Simulation summary

| formula | space group | system | method | calculated electronic band gap [eV] | experiment |
|---|---|---|---|---|---|
| Zn8S7Se | P3m1 | - | HSE06@PBE | 2.5 | - |
| NbO2 | P42/mnm | on the lattice of RuO2 | HSE06 | 0.0 | unstrained NbO2 (I41/a): band gap = 0.88 eV |